Calculated properties

ZrTiN2 (C2/m), (010) surface, 7.8 Å film by optB88-vdW => D(E) averaged from about 0.2 eV below to about 0.2 eV above E$_F$ 0.560 states/eV per atom
HgSnBi$_2$ (Fm$\bar{3}$m, no. 225) by DFT (PBEsol) (remark: doubtful) => D(E) averaged from about 0.2 eV below to about 0.2 eV above E$_F$ 0.644 states/eV per atom, mean carrier speed at the Fermi energy 8.360 10⁵ m/s